Computed values

- CeZn$_{2}$Al$_{2}$ (space group #139), (100) face, 4.2 Å film: r²SCAN (remark: doubtful) surface energy 1.28 J/m2
- Mg$_{5}$Rh$_{4}$Pd (space group #123), (110) face, 8.8 Å film: HSE06 (remark: doubtful: it includes the strain energy of another functional's geometry) surface energy 1.59 J/m2
- LaCu2 (space group I41/amd), (100) surface, 11.9 Å film: PBEsol surface energy 1.20 J/m2
- V$_{2}$Pd$_{3}$ (space group #63), (001) face, 8.7 Å film: MS-B86bl (remark: doubtful: it includes the strain energy of another functional's geometry) surface energy 1.75 J/m2
- Ga$_{3}$AlPAs$_{3}$ (space group #156), (11$\bar{2}$0) face, 7.9 Å film: PET-OMAD-S (machine-learned potential) surface energy 0.65 J/m2
- TlFeBr$_{3}$ (space group #62), (001) face, 22.6 Å film: r²SCAN surface energy 0.13 J/m2
- HfPdZn$_{4}$ (space group #123), (110) face, 10.6 Å film: r²SCAN surface energy 1.35 J/m2
- Y$_{2}$HfN$_{3}$ (space group #139), (110) face, 9.5 Å film: MS1 (remark: doubtful: it includes the strain energy of another functional's geometry) surface energy 1.00 J/m2
- PrRuSi$_{2}$ (space group #11), (010) face, 4.1 Å film: PBEsol surface energy 1.56 J/m2
- Sc$_{2}$AgGa$_{2}$ (space group #12), (010) face, 6.3 Å film: LDA (remark: doubtful: it includes the strain energy of another functional's geometry) surface energy 1.65 J/m2
- BiSb$_{3}$Te$_{6}$ (space group #11), (010) face, 4.3 Å film: PBEsol surface energy 0.24 J/m2
- pyrite palladium pernitride, (001) face, 7.3 Å film: mBEEF (remark: doubtful: it includes the strain energy of another functional's geometry) surface energy -1.08 J/m2
- wurtzite boron phosphide, (10$\bar{1}$0) face, 8.3 Å film: LDA (remark: doubtful: it includes the strain energy of another functional's geometry) surface energy 1.76 J/m2
- Sc5Co (space group C2/m), (100) surface, 15.2 Å film: PET-OMat-S (machine-learned potential) surface energy 0.83 J/m2
- VMoSi (space group #189), (10$\bar{1}$0) face, 23.0 Å film: LDA (remark: doubtful: it includes the strain energy of another functional's geometry) surface energy 2.96 J/m2
- Au$_{4}$Cu$_{4}$Ge (space group #139), (001) face, 3.8 Å film: PET-MAD-S 1.6 (machine-learned potential) surface energy 1.17 J/m2
- CaScHf$_{2}$N$_{4}$ (space group #74), (110) face, 9.1 Å film: r²SCAN surface energy 1.31 J/m2
- ordered Mg$_{0.5}$Zn$_{0.5}$Se (space group #31), (100) face, 10.2 Å film: HSEsol (remark: doubtful: it includes the strain energy of another functional's geometry) surface energy 0.47 J/m2
- YAuAgIn (space group F-43m), (110) surface, 7.3 Å film: TM (remark: doubtful: it includes the strain energy of another functional's geometry) surface energy 1.31 J/m2
- Pd$_{3}$Se (space group #63), (110) face, 13.6 Å film: PBEsol surface energy 1.17 J/m2
- MgNi$_{6}$In$_{5}$ (space group #12), (100) face, 19.6 Å film: HSE06 (remark: doubtful: it includes the strain energy of another functional's geometry) surface energy 1.15 J/m2
- Ca2Au3Al4Si2 (space group Cmmm), (110) surface, 8.1 Å film: PBEsol surface energy 1.16 J/m2
- BaMg$_{5}$Pt$_{2}$ (space group #71), (100) face, 10.8 Å film: GAM (remark: doubtful: it includes the strain energy of another functional's geometry) surface energy 0.83 J/m2
- Sr$_{2}$GeAsSb (space group #2), (100) face, 13.5 Å film: HSE06 (remark: doubtful: it includes the strain energy of another functional's geometry) surface energy 0.47 J/m2